We ran r²SCAN+rVV10 on MgZn3Zr4Rh4 (space group I4mm) and found that its ΔE_f is -0.5 eV/atom. We ran HSE06 on Zr2CuAl2 (space group P4/mbm, tetragonal) (remark: doubtful: it includes the strain energy of another functional's geometry) and found that its ΔE_f is -0.4 eV/atom. When Ru5PdSi4 (space group P4/mmm, tetragonal) is calculated with WC (remark: doubtful: it includes the strain energy of another functional's geometry), the ΔE_f is -0.5 eV/atom. We ran PET-OMat-S (machine-learned potential) on EuInAlGe2 (space group P3m1, trigonal) and found that its ΔE_f is -0.3 eV/atom.